Computed values

1. La2Ti2O7 pyrochlore: DFT-r2SCAN D_calc 5.69 g/cc, E_compound − E_competing phases 62 meV atom⁻¹, cohesive energy of the solid 6.95 eV atom⁻¹; vs experiment: La2Ti2O7 (monoclinic layered perovskite, P21): density 5.78 g/cm³ (theoretical density from unit cell)